Computed values

formula & symmetry & case & method & remark & result \\
\hline
BiCd2SbO6 & R3 & at 300 K & r2SCAN meta-GGA & - & κ$_L$ along a 2.9 W/m-K; phonon thermal conductivity along b 2.9 W/m-K; κ$_L$,c 2.2 W/m-K \\
BiCr$_3$(BO$_3$)$_4$ & R32, No. 155 & absolute temperature 600 K & r2SCAN+U & - & κ$_L$ 4.6 W/m-K; lattice thermal conductivity without isotope scattering 4.6 W/m-K; lattice thermal conductivity κ$_L$ for 100 nm grains 3.8 W/m-K; phonon thermal diffusivity D$_{ph}$ 1.3 mm²/s; constant-volume volumetric heat capacity ρc_v 3.54 MJ/(m³ K); specific-heat-weighted anharmonic phonon linewidth in percent of frequency 2.3 \\
Ba$_3$Bi$_2$FeO$_9$ & P$\bar{3}$m1, No. 164 & absolute temperature 300 K & r2SCAN+U & metallic, and in good metals electrons carry most of the heat; the lattice part leaves out scattering by electrons, so may be too high & κ$_L$ 2.3 W/m-K; lattice thermal conductivity without isotope scattering 2.3 W/m-K; lattice thermal conductivity κ$_L$ for 100 nm grains 2.1 W/m-K; phonon thermal diffusivity D$_{ph}$ 0.95 mm²/s; constant-volume volumetric heat capacity ρc_v 2.44 MJ/(m³ K); specific-heat-weighted anharmonic phonon linewidth in percent of frequency 5.5 \\
CoAsS & Pca21 & at 600 K & r2SCAN meta-GGA & - & κ$_L$ 13 W/m-K; lattice thermal conductivity without isotope scattering 13 W/m-K; lattice thermal conductivity κ$_L$ for 100 nm grains 9.2 W/m-K; phonon thermal diffusivity D$_{ph}$ 4.8 mm²/s; constant-volume volumetric heat capacity ρc_v 2.78 MJ/(m³ K); specific-heat-weighted anharmonic phonon linewidth in percent of frequency 0.57 \\
MnHfSb$_2$O$_8$ & Cmmm, No. 65 & absolute temperature 300 K & r2SCAN+U & - & κ$_L$ along a 22 W/m-K; phonon thermal conductivity along b 15 W/m-K; κ$_L$,c 23 W/m-K \\
Er$_3$NiGaS$_7$ & P6$_3$, No. 173 & absolute temperature 300 K & r2SCAN meta-GGA & - & κ$_L$ along a 1.3 W/m-K; phonon thermal conductivity along b 1.3 W/m-K; κ$_L$,c 2.4 W/m-K \\
Mg$_2$Cd$_2$Te$_3$Se & C2, No. 5 & absolute temperature 300 K & r2SCAN+rVV10 & - & κ$_L$ along a 3.9 W/m-K; phonon thermal conductivity along b 4.2 W/m-K; κ$_L$,c 3.9 W/m-K \\
lithium lutetium fluoride & I4$_1$/a, No. 88 & absolute temperature 600 K & r2SCAN meta-GGA & - & κ$_L$ along a 2.6 W/m-K; phonon thermal conductivity along b 2.6 W/m-K; κ$_L$,c 3.0 W/m-K \\